Calculated properties

| crystal | symmetry | case | method | remark | result |
|---|---|---|---|---|---|
| Heusler ScPd2Ga | - | r2SCAN-optimized geometry | r2SCAN + SOC | the lattice has imaginary phonons at 295 K in one or more functionals | ρ₀λ product (constant mean free path approximation) 9.62 ×10⁻¹⁶ Ω m² |
| hexagonal HfMoP | #189 | r2SCAN-optimized geometry | GGA-PBEsol | - | (ρ₀λ)_a, constant mean free path 39.2 ×10⁻¹⁶ Ω m²; (ρ₀λ)_c, constant mean free path 17.1 ×10⁻¹⁶ Ω m²; resistivity-mean free path product ρλ in the constant-λ approximation (from the orientationally averaged conductivity) 27.4 ×10⁻¹⁶ Ω m² |
| orthorhombic ScNiGe | #62 | r²SCAN geometry, b < a < c setting | LAK | - | (ρ₀λ)_a, constant mean free path 20.0 ×10⁻¹⁶ Ω m²; b-axis ρ₀λ figure of merit in the constant-mean-free-path approximation 10.4 ×10⁻¹⁶ Ω m²; (ρ₀λ)_c, constant mean free path 31.8 ×10⁻¹⁶ Ω m²; resistivity-mean free path product ρλ in the constant-λ approximation (from the orientationally averaged conductivity) 16.9 ×10⁻¹⁶ Ω m² |
| tetragonal BaAl2Si2 | #139 | r2SCAN-optimized geometry | r²SCAN | - | (ρ₀λ)_a, constant mean free path 37.2 ×10⁻¹⁶ Ω m²; (ρ₀λ)_c, constant mean free path 43.6 ×10⁻¹⁶ Ω m²; resistivity-mean free path product ρλ in the constant-λ approximation (from the orientationally averaged conductivity) 39.1 ×10⁻¹⁶ Ω m² |
| tetragonal Sc3MgRu2 | #123 | r2SCAN-optimized geometry | GGA-PBEsol | - | (ρ₀λ)_a, constant mean free path 12.9 ×10⁻¹⁶ Ω m²; (ρ₀λ)_c, constant mean free path 10.6 ×10⁻¹⁶ Ω m²; resistivity-mean free path product ρλ in the constant-λ approximation (from the orientationally averaged conductivity) 12.1 ×10⁻¹⁶ Ω m² |
| Cr3Si-type triniobium aluminide | - | r2SCAN-optimized geometry | r²SCAN | the lattice has imaginary phonons at 295 K in one or more functionals | ρ₀λ product (constant mean free path approximation) 7.55 ×10⁻¹⁶ Ω m² |
| hexagonal Nb4AlC3 | #194 | r2SCAN-optimized geometry | HSE | - | (ρ₀λ)_a, constant mean free path 18.9 ×10⁻¹⁶ Ω m²; (ρ₀λ)_c, constant mean free path 40.6 ×10⁻¹⁶ Ω m²; resistivity-mean free path product ρλ in the constant-λ approximation (from the orientationally averaged conductivity) 23.0 ×10⁻¹⁶ Ω m² |
| Heusler Ru2NbAl | - | r2SCAN-optimized geometry | r²SCAN | its Fermi surface is small, so slight doping could change this greatly; it has a gap, or nearly one, in some functional, so may be no metal | ρ₀λ product (constant mean free path approximation) 223 ×10⁻¹⁶ Ω m² |
| hexagonal Nb5Pt3O | #193 | r2SCAN-optimized geometry | HSE | - | (ρ₀λ)_a, constant mean free path 33.1 ×10⁻¹⁶ Ω m²; (ρ₀λ)_c, constant mean free path 13.0 ×10⁻¹⁶ Ω m²; resistivity-mean free path product ρλ in the constant-λ approximation (from the orientationally averaged conductivity) 21.8 ×10⁻¹⁶ Ω m² |
| Fe2P-type Pt2Ge | - | r2SCAN-optimized geometry | r²SCAN | - | (ρ₀λ)_a, constant mean free path 26.4 ×10⁻¹⁶ Ω m²; (ρ₀λ)_c, constant mean free path 14.4 ×10⁻¹⁶ Ω m²; resistivity-mean free path product ρλ in the constant-λ approximation (from the orientationally averaged conductivity) 20.7 ×10⁻¹⁶ Ω m² |
| orthorhombic HfIrGe | #62 | r²SCAN geometry, b < a < c setting | GGA-PBEsol | - | (ρ₀λ)_a, constant mean free path 22.6 ×10⁻¹⁶ Ω m²; b-axis ρ₀λ figure of merit in the constant-mean-free-path approximation 20.8 ×10⁻¹⁶ Ω m²; (ρ₀λ)_c, constant mean free path 14.7 ×10⁻¹⁶ Ω m²; resistivity-mean free path product ρλ in the constant-λ approximation (from the orientationally averaged conductivity) 18.7 ×10⁻¹⁶ Ω m² |
| tetragonal BaNi2P2 | #139 | r2SCAN-optimized geometry | GGA-PBEsol | - | (ρ₀λ)_a, constant mean free path 8.08 ×10⁻¹⁶ Ω m²; (ρ₀λ)_c, constant mean free path 21.5 ×10⁻¹⁶ Ω m²; resistivity-mean free path product ρλ in the constant-λ approximation (from the orientationally averaged conductivity) 10.2 ×10⁻¹⁶ Ω m² |
| beta-TiCu3 | - | r²SCAN geometry, a < c < b setting | r²SCAN | - | (ρ₀λ)_a, constant mean free path 15.2 ×10⁻¹⁶ Ω m²; b-axis ρ₀λ figure of merit in the constant-mean-free-path approximation 7.63 ×10⁻¹⁶ Ω m²; (ρ₀λ)_c, constant mean free path 17.0 ×10⁻¹⁶ Ω m²; resistivity-mean free path product ρλ in the constant-λ approximation (from the orientationally averaged conductivity) 11.7 ×10⁻¹⁶ Ω m² |
| orthorhombic CuPtAsS2 | #36 | r²SCAN geometry, a < c < b setting | r2SCAN + SOC | its Fermi surface is small, so slight doping could change this greatly; it has a gap, or nearly one, in some functional, so may be no metal | (ρ₀λ)_a, constant mean free path 377 ×10⁻¹⁶ Ω m²; b-axis ρ₀λ figure of merit in the constant-mean-free-path approximation 622 ×10⁻¹⁶ Ω m²; (ρ₀λ)_c, constant mean free path 528 ×10⁻¹⁶ Ω m²; resistivity-mean free path product ρλ in the constant-λ approximation (from the orientationally averaged conductivity) 488 ×10⁻¹⁶ Ω m² |
| B20 PtAl | #198 | r2SCAN-optimized geometry | r2SCAN + SOC | - | ρ₀λ product (constant mean free path approximation) 39.2 ×10⁻¹⁶ Ω m² |
| Sc5Pt9Si7 | P-6 | r2SCAN structure | r2SCAN + SOC | - | (ρ₀λ)_a, constant mean free path 110 ×10⁻¹⁶ Ω m²; (ρ₀λ)_c, constant mean free path 41.3 ×10⁻¹⁶ Ω m²; resistivity-mean free path product ρλ in the constant-λ approximation (from the orientationally averaged conductivity) 70.7 ×10⁻¹⁶ Ω m² |
| tetragonal RhIn3 | #136 | r2SCAN-optimized geometry | r2SCAN + SOC | - | (ρ₀λ)_a, constant mean free path 48.3 ×10⁻¹⁶ Ω m²; (ρ₀λ)_c, constant mean free path 33.1 ×10⁻¹⁶ Ω m²; resistivity-mean free path product ρλ in the constant-λ approximation (from the orientationally averaged conductivity) 41.8 ×10⁻¹⁶ Ω m² |
| monoclinic HfPdGe | #11 | r²SCAN geometry, b < a < c setting | LAK | - | resistivity-mean free path product ρλ in the constant-λ approximation (from the orientationally averaged conductivity) 53.5 ×10⁻¹⁶ Ω m² |
| orthorhombic Mo2RuB2 | #58 | structure optimized with r2SCAN, axes chosen so that b > a > c | GGA-PBEsol | - | (ρ₀λ)_a, constant mean free path 20.6 ×10⁻¹⁶ Ω m²; b-axis ρ₀λ figure of merit in the constant-mean-free-path approximation 12.0 ×10⁻¹⁶ Ω m²; (ρ₀λ)_c, constant mean free path 9.15 ×10⁻¹⁶ Ω m²; resistivity-mean free path product ρλ in the constant-λ approximation (from the orientationally averaged conductivity) 12.4 ×10⁻¹⁶ Ω m² |
| LaIrIn2 | Cmcm | r2SCAN structure, axes a < c < b | r2SCAN + SOC | - | (ρ₀λ)_a, constant mean free path 20.4 ×10⁻¹⁶ Ω m²; b-axis ρ₀λ figure of merit in the constant-mean-free-path approximation 22.5 ×10⁻¹⁶ Ω m²; (ρ₀λ)_c, constant mean free path 18.0 ×10⁻¹⁶ Ω m²; resistivity-mean free path product ρλ in the constant-λ approximation (from the orientationally averaged conductivity) 20.1 ×10⁻¹⁶ Ω m² |
| orthorhombic NbNiSi | #62 | r²SCAN geometry, b < a < c setting | HSE | - | (ρ₀λ)_a, constant mean free path 13.7 ×10⁻¹⁶ Ω m²; b-axis ρ₀λ figure of merit in the constant-mean-free-path approximation 28.7 ×10⁻¹⁶ Ω m²; (ρ₀λ)_c, constant mean free path 20.1 ×10⁻¹⁶ Ω m²; resistivity-mean free path product ρλ in the constant-λ approximation (from the orientationally averaged conductivity) 19.0 ×10⁻¹⁶ Ω m² |
| tetragonal Ta2OsB2 | #128 | r2SCAN-optimized geometry | r2SCAN + SOC | - | (ρ₀λ)_a, constant mean free path 25.9 ×10⁻¹⁶ Ω m²; (ρ₀λ)_c, constant mean free path 16.9 ×10⁻¹⁶ Ω m²; resistivity-mean free path product ρλ in the constant-λ approximation (from the orientationally averaged conductivity) 22.0 ×10⁻¹⁶ Ω m² |
| tetragonal Pt5GaP | #123 | r2SCAN-optimized geometry | HSE | the lattice has imaginary phonons at 295 K in one or more functionals | (ρ₀λ)_a, constant mean free path 48.6 ×10⁻¹⁶ Ω m²; (ρ₀λ)_c, constant mean free path 35.1 ×10⁻¹⁶ Ω m²; resistivity-mean free path product ρλ in the constant-λ approximation (from the orientationally averaged conductivity) 43.1 ×10⁻¹⁶ Ω m² |
| tetragonal SrCu2Ge2 | #139 | r2SCAN-optimized geometry | LAK | - | (ρ₀λ)_a, constant mean free path 14.7 ×10⁻¹⁶ Ω m²; (ρ₀λ)_c, constant mean free path 10.5 ×10⁻¹⁶ Ω m²; resistivity-mean free path product ρλ in the constant-λ approximation (from the orientationally averaged conductivity) 13.0 ×10⁻¹⁶ Ω m² |